Task: estimate the PBEsol result for MgZn4Se2Te3 (R3m, no. 160) (uniaxial [1-100] strain of +2%).
Answer: volume 26.8 Å³/atom